DFT results

CuPt-type GaAs<sub>0.5</sub>Sb<sub>0.5</sub>, neutral H in an interstitial position (H<sub>i</sub>), 28-atom cell, from the pure elements by MACE-MPA-0 (machine-learned potential) => formation energy 0.87 eV
MgZrInC (P-6m2), O incorporated on the C sublattice (O<sub>C</sub>), 1 in 8 by PBEsol => density of states within about 0.4 eV of the Fermi level 0.297 states/eV per atom
CaCuP (P6<sub>3</sub>/mmc), Si incorporated on the P sublattice (Si<sub>P</sub>), 1 in 8 by PBEsol => substitution energy 1.42 eV
w-BN, Si incorporated on the B sublattice (Si<sub>B</sub>), 1 in 18 by PBEsol (remark: doubtful) => net spin moment of the cell 0.182 μB, largest spin moment on one atom 0.007 μB
NaCaHSiO<sub>4</sub> (P2<sub>1</sub>), neutral native Na interstitial (Na<sub>i</sub>), 32-atom cell by PBEsol => theoretical widest gap near the Fermi level 4.363 eV, theoretical gap between filled and empty levels 0.000 eV
β-Hg (I4/mmm), (001) surface, 13.3 Å film by LDA => density of states within about 0.2 eV of the Fermi level 0.241 states/eV per atom
roquesite (CuInS<sub>2</sub>), (110) slab, 7.9 Å film by PBE => mean distance to the nearest neighbour 2.316 Å, distance between the film's outermost nuclei 6.319 Å, shortest distance between two atoms 2.213 Å
Mo<sub>3</sub>CrN<sub>4</sub> (P-3m1), neutral O in an interstitial position (O<sub>i</sub>), 32-atom cell by PBEsol => largest shift of a host atom 0.453 Å